Computed values

Calculations on SnV₄O₁₂ (C2, No. 5) with DFT-r2SCAN (remark: signs depend on the cell's orientation) yield an electronic contribution to the electro-optic coefficient r22 of 1.79 pm/V, an electronic contribution to the electro-optic coefficient r43 of 0.71 pm/V, an electronic contribution to the electro-optic coefficient r32 of 0.61 pm/V, an electronic contribution to the electro-optic coefficient r61 of 0.76 pm/V, an electronic contribution to the electro-optic coefficient r63 of -0.08 pm/V and an electronic contribution to the electro-optic coefficient r12 of 0.79 pm/V.

Calculations on Mg₂InVO₆ (R3, No. 146) with DFT-r2SCAN (remark: signs depend on the cell's orientation) yield an electronic contribution to the electro-optic coefficient r33 of 0.04 pm/V, an electronic contribution to the electro-optic coefficient r13 of 1.43 pm/V, an electronic contribution to the electro-optic coefficient r51 of 1.51 pm/V, an electronic contribution to the electro-optic coefficient r41 of 0.00 pm/V, an electronic contribution to the electro-optic coefficient r11 of 0.01 pm/V and an electronic contribution to the electro-optic coefficient r22 of 0.10 pm/V.

Calculations on Nb₂FeNiSn₂ (I-42d, No. 122) with DFT-r2SCAN (remark: signs depend on the cell's orientation) yield an electronic contribution to the electro-optic coefficient r63 of 1.36 pm/V and an electronic contribution to the electro-optic coefficient r41 of 1.33 pm/V.

Calculations on chalcopyrite GaAs₀.₅P₀.₅ with DFT-r2SCAN (remark: signs depend on the cell's orientation) yield an electronic contribution to the electro-optic coefficient r41 of 2.36 pm/V and an electronic contribution to the electro-optic coefficient r63 of 2.35 pm/V.

With DFT-r2SCAN, we obtain for Na₄Ga₃Si₃O₁₂Cl sodalite (remark: signs depend on the cell's orientation) an electronic contribution to the electro-optic coefficient r41 of -0.56 pm/V.

With DFT-r2SCAN, we obtain for Cu₂Ga₂SeS₃ (C2, No. 5) (remark: signs depend on the cell's orientation) an electronic contribution to the electro-optic coefficient r43 of -1.41 pm/V, an electronic contribution to the electro-optic coefficient r32 of -1.39 pm/V, an electronic contribution to the electro-optic coefficient r63 of -1.03 pm/V, an electronic contribution to the electro-optic coefficient r52 of -1.02 pm/V, an electronic contribution to the electro-optic coefficient r41 of -1.02 pm/V and an electronic contribution to the electro-optic coefficient r12 of 0.62 pm/V.

Calculations on MgCd4Te5 (I-4m2) with r²SCAN and r²SCAN+rVV10 (remark: signs depend on the cell's orientation) yield an electronic contribution to the electro-optic coefficient r51 of 4.20 pm/V and an electronic contribution to the electro-optic coefficient r13 of 4.13 pm/V.

With DFT-r2SCAN, we obtain for MgIn₂SnO₆ (R3, No. 146) (remark: signs depend on the cell's orientation) an electronic contribution to the electro-optic coefficient r13 of 0.04 pm/V, an electronic contribution to the electro-optic coefficient r33 of 0.50 pm/V, an electronic contribution to the electro-optic coefficient r11 of -0.30 pm/V, an electronic contribution to the electro-optic coefficient r22 of -0.11 pm/V, an electronic contribution to the electro-optic coefficient r51 of 0.04 pm/V and an electronic contribution to the electro-optic coefficient r41 of 0.00 pm/V.

Calculations on Nowotny–Juza LiZnN with DFT-r2SCAN (remark: signs depend on the cell's orientation) yield an electronic contribution to the electro-optic coefficient r41 of 2.37 pm/V.

Calculations on ordered W₀.₅Mo₀.₅S₂ (Cmm2, No. 35) with r²SCAN and r²SCAN+rVV10 (remark: signs depend on the cell's orientation) yield an electronic contribution to the electro-optic coefficient r13 of -0.30 pm/V, an electronic contribution to the electro-optic coefficient r51 of -0.30 pm/V, an electronic contribution to the electro-optic coefficient r33 of 0.20 pm/V, an electronic contribution to the electro-optic coefficient r23 of 0.25 pm/V and an electronic contribution to the electro-optic coefficient r42 of 0.10 pm/V.

Calculations on Cu2CdSiSe4 (Pmn21) with DFT-r2SCAN (remark: signs depend on the cell's orientation) yield an electronic contribution to the electro-optic coefficient r33 of 1.82 pm/V, an electronic contribution to the electro-optic coefficient r23 of -0.59 pm/V, an electronic contribution to the electro-optic coefficient r42 of -0.57 pm/V, an electronic contribution to the electro-optic coefficient r13 of -0.62 pm/V and an electronic contribution to the electro-optic coefficient r51 of -0.59 pm/V.

Calculations on BaSn₃S₄ (Pm, No. 6) with r²SCAN and r²SCAN+rVV10 (remark: signs depend on the cell's orientation) yield an electronic contribution to the electro-optic coefficient r33 of 1.95 pm/V, an electronic contribution to the electro-optic coefficient r62 of -1.31 pm/V, an electronic contribution to the electro-optic coefficient r23 of -0.75 pm/V, an electronic contribution to the electro-optic coefficient r42 of -0.89 pm/V, an electronic contribution to the electro-optic coefficient r11 of -0.96 pm/V and an electronic contribution to the electro-optic coefficient r31 of -0.16 pm/V.

With r²SCAN and r²SCAN+rVV10, we obtain for BaSrTeS (R3m, No. 160) (remark: signs depend on the cell's orientation) an electronic contribution to the electro-optic coefficient r51 of 0.21 pm/V, an electronic contribution to the electro-optic coefficient r13 of 0.21 pm/V, an electronic contribution to the electro-optic coefficient r22 of -0.30 pm/V and an electronic contribution to the electro-optic coefficient r33 of -0.41 pm/V.

With DFT-r2SCAN, we obtain for w-BAs (remark: signs depend on the cell's orientation) an electronic contribution to the electro-optic coefficient r33 of 0.45 pm/V, an electronic contribution to the electro-optic coefficient r13 of -0.25 pm/V and an electronic contribution to the electro-optic coefficient r51 of -0.23 pm/V.

With DFT-r2SCAN, we obtain for anhydrite III (CaSO₄) (P6₂22, No. 180) (remark: signs depend on the cell's orientation) an electronic contribution to the electro-optic coefficient r41 of 0.00 pm/V.

Calculations on LaAgTa₂O₇ (I-4m2, No. 119) with DFT-r2SCAN (remark: signs depend on the cell's orientation) yield an electronic contribution to the electro-optic coefficient r51 of 0.31 pm/V and an electronic contribution to the electro-optic coefficient r13 of 0.32 pm/V.